Simulation summary

rosiaite-type calcium metaantimonate(10-10) surface, terminated by a half layer of CaO2 over Sb by DFT-r2SCAN → surface energy per unit area 1.5 J/m2
baddeleyite (zirconia), H–Al complex (H_i–Al_Zr) by DFT-HSE06 → (+1/0) defect level above the top of the valence band 0.52 eV, (+1/0) defect level below the bottom of the conduction band 4.68 eV, (0/-2) defect level above the top of the valence band 4.35 eV, (0/-2) defect level below the bottom of the conduction band 0.86 eV
lutetium stannate (Lu2Sn2O7) (space group Fd-3m), Ce replacing Lu by r2SCAN with HSE06 band edges (remark: further charges may be stable) → FWHM at 300 K of the luminescence from hole capture by a centre of charge 0 0.61 eV
Ca2RuO4 (space group P21/c), (010) surface, ending in O over O and Ca2Ru by DFT-r2SCAN → change in distance of the outermost O atoms from the slab midplane on relaxation -0.07 angstrom
GST124 (GeSb2Te4) (space group R3m), antisite Te on the Sb sublattice, 3a site (0, 0, 0.57), most favorable growth conditions for the defect by r2SCAN+rVV10 with HSE06 band edges (remark: further charges may be stable) → defect formation energy at mid-gap 1.04 eV
Ba2Ir3O10(20-1) surface (space group C2/m), terminated by 2 O (out of BaO2) over 2 Ir by DFT-r2SCAN → WF 5.3 eV
alpha-Al2O3 (space group R-3c), Mg on Al's site next to Si on Al's site by DFT-HSE06 (remark: some electrons of Mg_Al–Si_Al(-4) may be the host's own; some electrons of Si_Al(-3) may be the host's own) → binding energy Eb (EF at the CBM, positive if bound) -0.60 eV
Ba12RhPd5(001) surface (space group C2/m), terminated by 3 Ba over 3 Pd by r2SCAN+rVV10 → WF 2.4 eV
Sr6TiO8 (space group Fm-3m), antisite Ti on the Sr sublattice, in the growth environment that most promotes this defect by r2SCAN with HSE06 band edges (remark: further charges may be stable) → ΔEf(q = +2) with the Fermi energy at the VBM -5.98 eV, ΔEf(q = +1) with the Fermi energy at the VBM -2.21 eV, ΔEf(q = 0) with the Fermi energy at the VBM 1.99 eV
Pd5In3(100) surface (space group Pbam), terminated by Pd over In by DFT-r2SCAN → change in distance of the outermost Pd atoms from the slab midplane on relaxation -0.26 angstrom
Zr0.95Sn0.05O2 (space group P21/c), randomly substituted solid solution by DFT-r2SCAN → formation enthalpy -3.6 eV atom⁻¹
petedunnite (CaZnSi2O6), antisite Si on the Zn sublattice by r2SCAN with HSE06 band edges (remark: further charges may be stable) → 0–0 transition energy for hole capture starting from charge state 0 4.76 eV, relaxation energy for hole capture in charge state 0 1.71 eV, mean phonon energy Eph for capture of a hole by the 0 charge state 72 meV, Huang–Rhys factor (lower bound) for hole capture in the 0 charge state 23.8, classical barrier for nonradiative hole capture in charge state 0 1.36 eV, peak photon energy emitted if hole capture by the 0 charge state is radiative 3.05 eV
LaYTe3 (space group Cmcm), (001) surface, ending in half a plane of LaTe over Te, from the bulk band edges by r2SCAN+rVV10 → ionization potential 4.7 eV
Ca2P2S6(011) surface (space group P21/c), terminated by CaS over 4 S by DFT-r2SCAN → direction-averaged surface stress (tensile positive) 0.1 N/m
bismuth telluride (Bi2Te3) (space group C2/m), Bi vacancy, 4i Wyckoff site with reduced coordinates (0.02, 0, 0.29) by r2SCAN+rVV10 with HSE06 band edges → E_ZPL (electron capture, initial charge 0) 0.29 eV, Franck–Condon relaxation energy on electron trapping by the 0 charge state 0.37 eV, mean phonon energy Eph for capture of an electron by the 0 charge state 5 meV, lower bound on the electron–phonon coupling strength (Huang–Rhys S) for electron capture at defect charge 0 71.6, classical ΔEb for nonradiative electron capture at charge 0 0.00 eV
ordered InAs0.5P0.5 (space group P-4m2), Sn replacing In by DFT-HSE06 → (+1/0) defect level above the top of the valence band 0.88 eV, (+1/0) defect level below the bottom of the conduction band 0.00 eV
zinc-blende gallium nitride, Ga vacancy migration, ion charge: 3, path: the easiest by r2SCAN on a learned potential's paths → migration energy 2.06 eV
potassium metavanadate (KVO3) (space group Pbcm), (010) facet, terminated by O over K, from the bulk band edges by DFT-r2SCAN → ionization potential 7.0 eV
SrCa3Te4 (space group Cmmm), interstitial Te, in the growth that favours it most by r2SCAN+rVV10 with HSE06 band edges → ΔEf(q = +2) with the Fermi energy at the VBM 1.93 eV, ΔEf(q = +1) with the Fermi energy at the VBM 1.86 eV, ΔEf(q = 0) with the Fermi energy at the VBM 2.09 eV, ΔEf(q = -1) with the Fermi energy at the VBM 4.57 eV, ΔEf(q = -2) with the Fermi energy at the VBM 7.04 eV
BaBiSbO6 (space group P-31c), antisite Sb on the Bi sublattice by r2SCAN with HSE06 band edges (remark: Its formation energy is below zero at every Fermi level, so either the crystal takes up this defect in bulk, or a competing phase that would limit it isn't listed) → emission FWHM at 300 K for electron capture in charge state +1 0.77 eV
La3TiBi5 (space group P63/mcm), dilute Mg impurity by r2SCAN+rVV10 (remark: it replaces Ti) → E_sol at the solubility limit 0.27 eV, volume change ΔV 7.3 Å³ per solute atom
Ta3PdCu (space group I4mm), (101) surface, ending in Cu over Ta and Ta by DFT-r2SCAN → WF 4.4 eV
rutile (titanium dioxide), titanium–oxygen divacancy (V_Ti–V_O) by DFT-r2SCAN (remark: sensitive to the host's soft mode; the host may rearrange around v_O–v_Ti(+1); the host may rearrange around v_Ti(-1)) → binding energy Eb (V_O[+2] + V_Ti[-1] ⇌ (V_O–V_Ti)[+1], positive if bound) 1.35 eV
sulvanite-type copper tantalum sulfide(110) surface, terminated by a half layer of Cu2S2 over CuTaS2 by DFT-r2SCAN → surface energy per unit area 0.7 J/m2
Ba2MgBi2 (space group Cmc21), Ba vacancy, site 4a at 0 0.03 0 by r2SCAN+rVV10 with HSE06 band edges (remark: further charges may be stable) → E_ZPL (electron capture, initial charge +2) 0.54 eV, Franck–Condon relaxation energy on electron trapping by the +2 charge state 0.34 eV, mean phonon energy Eph for capture of an electron by the +2 charge state 8 meV, lower bound on the electron–phonon coupling strength (Huang–Rhys S) for electron capture at defect charge +2 43.8, classical ΔEb for nonradiative electron capture at charge +2 0.03 eV
Ba2LaAlSe5(010) surface (space group Cmc21), terminated by Se over Se, from the bulk band edges by r2SCAN+rVV10 → ionization potential 6.4 eV
sodium monophosphide (NaP) (space group P212121), S replacing P, crystallographic site 4a located at 0.15, 0.18, 0.12 by r2SCAN with HSE06 band edges → E_ZPL (electron capture, initial charge +1) 0.91 eV, Franck–Condon relaxation energy on electron trapping by the +1 charge state 0.94 eV, mean phonon energy Eph for capture of an electron by the +1 charge state 18 meV, lower bound on the electron–phonon coupling strength (Huang–Rhys S) for electron capture at defect charge +1 53.3, classical ΔEb for nonradiative electron capture at charge +1 0.00 eV
Cs2GeSe3(20-1) surface (space group C2/m), terminated by Cs over Se, from the bulk band edges by r2SCAN+rVV10 → CBM depth below vacuum 2.3 eV
hexagonal lanthanum oxide, Al hopping between interstitial positions, q=+1 by DFT-HSE06 (remark: The lowest form's or the saddle's largest moves, in the smaller cell and then in HSE06, add up to over 0.8 Å, so HSE06's value is less sure; this method missed its lab check) → ΔEm for migration in the (0 0 1) plane 0.97 eV
sillenite-type Bi12GeO20, neutral Bi vacancy, bismuth chemical potential at its upper limit by DFT-r2SCAN → energy of formation 5.5 eV
ordered In0.875Al0.125P (space group F-43m), Mg replacing In, Wyckoff site 24g, x = 0.0, y = 0.25, z = 0.25, growth conditions minimizing the defect's E_form by r2SCAN+rVV10 with HSE06 band edges → ΔEf(q = +1) with the Fermi energy at the VBM 1.97 eV, ΔEf(q = 0) with the Fermi energy at the VBM 1.22 eV, ΔEf(q = -1) with the Fermi energy at the VBM 1.28 eV
Ba2TmCu3O6 (space group P4/mmm), (102) surface, ending in half a plane of Tm over O by DFT-r2SCAN (remark: 4f moments left out) → on-site magnetic moment μ of the outermost Cu atoms 0.07 μ_B